Computed values

With TPSS, we obtain for TiPb2C3 (P3m1) a density of states within about 0.2 eV of the Fermi level of 0.569 states/eV per atom.